{"formula": "glassy HfO2-ZrO2 (40 mol% ZrO2, balance HfO2)", "xc": "r2SCAN with HSE06's shift", "remark": "a learned potential made the glass", "computed band gap energy by the Tauc method [eV]": 5.20, "index of refraction at 633 nm": 2.145}
{"formula": "glassy Ta2O5–HfO2–ZrO2–SiO2 (41.8 mol% Ta2O5, 25.5 mol% HfO2, 25.5 mol% ZrO2, 7.1 mol% SiO2)", "xc": "r2SCAN with HSE06's shift", "remark": "a learned potential made the glass", "computed band gap energy by the Tauc method [eV]": 4.75, "index of refraction at 633 nm": 2.075}
{"formula": "glassy HfO2–Al2O3–SiO2–TiO2 (67.5 mol% HfO2, 18.3 mol% Al2O3, 7.1 mol% SiO2, 7.1 mol% TiO2)", "xc": "r2SCAN with HSE06's shift", "remark": "a learned potential made the glass", "computed band gap energy by the Tauc method [eV]": 4.49, "index of refraction at 633 nm": 1.986}
{"formula": "amorphous Al47Hf35Si18 oxide", "xc": "r2SCAN with HSE06's shift", "remark": "a learned potential made the glass", "computed band gap energy by the Tauc method [eV]": 5.99, "index of refraction at 633 nm": 1.810}